At the r2SCAN with semicore states level, a Ga atom (bonded to 4 O at 1.81 to 1.87 Å) in amorphous In-Ga-O with In:Ga = 1:5 (pristine, quenched model 4) (remark: such values missed their lab check; a learned potential made the glass) shows a C_Q(⁷¹Ga) of 10.4 MHz.
At the r2SCAN with semicore states level, a Ga atom (bonded to 4 O at 1.82 to 1.90 Å) in amorphous Ga2O3 (defect-free, quenched sample 5) (remark: such values missed their lab check; a learned potential made the glass) shows a C_Q(⁷¹Ga) of 11.7 MHz.